First-principles data

initially clean Cu(100) with 7.9 Cl atoms added per nm², recoil ejection of Cu from the surface, surface-normal outward recoil, Cu with 8 Cu-Cu / 2 Cu-Cl bonds to the surface, 1.66 Å below the topmost atom, lateral cell 1.01 nm², 0 K by r2SCAN molecular dynamics (remark: not checked against measurements) => estimated asymptotic outward kinetic energy of CuCl$_{2}$ for an initial recoil energy of 6.237 eV 0.20 eV